Simulation summary

LaBiCu2O4 in P-3m1 by GAM -> calculated direct band gap 1.709 eV